DFT results

- RbAgF₃ (space group Pm-3m, #221), neutral Va_Ag center, relative to the pure elements, supercell of 35 atoms: r²SCAN formation energy E_f 2.09 eV
- LaLiOS (space group P4/nmm, #129), Hf_La center, x_Hf = 12.5%: GGA-PBE (remark: doubtful) maximum atom-resolved spin moment 0.384 μB
- CsMgBr3 (space group P63/mmc): r²SCAN highest zone-center phonon frequency of the computed cell 327.4 1/cm
- CuAg3I4 (space group P-43m): GGA-PBEsol enthalpy of formation -0.33 eV per atom
- SrBi₂O₄ (space group C2/m, #12), two-dimensional crystal, 2-layer-thick film: PBE+D3(BJ) ⟨dNN⟩ 2.150 angstrom, vertical distance between the top and bottom atoms 16.39 angstrom, average spacing between neighboring layers 9.597 angstrom
- Al₂NP (space group R3m, #160), Ge_P center, 1 in every 7 substituted: PET-OMAD-S (machine-learned potential) substitutional energy 1.87 eV
- Fe₇Co (space group I4/mmm, #139), neutral Va_Fe center (site 1 of 3), biaxial ε∥ = -2.4% on (001), 32 atoms/cell: GGA-PBEsol mean outward relaxation of the nearest neighbours around the defect -0.075 angstrom, displacement d_max of the most displaced host atom 0.075 angstrom
- CdGa₄As₄Se (space group R3m, #160), (11-20) face, d_slab = 8.2 Å: PBE+D3(BJ) (remark: doubtful: it includes the strain energy of another functional's geometry) specific surface energy 0.69 J m-2
- RhGe, (001)-oriented film, about 10 Å thick, with antimony in place of the outermost germanium: GGA-PBE calculated band gap 0.00 eV
- HfZr₂S₆ (space group P-3m1, #164), Bi_Hf center, 1 in every 4 substituted: LDA (remark: doubtful) net magnetic moment of the simulation cell (spin only) 0.100 μB, maximum atom-resolved spin moment 0.009 μB
- Cd3HgZn2Se6 (space group P3m1): r²SCAN (remark: doubtful) calculated widest DOS gap near the Fermi level EF 0.607 eV
- W₂Mo (space group I4/mmm, #139): GGA-PBEsol unit-cell edge length a 3.147 angstrom, unit cell dimension c 9.444 angstrom, ρ_calc 16.46 g/cm^3, ⟨dNN⟩ 2.725 angstrom, minimum interatomic distance 2.725 angstrom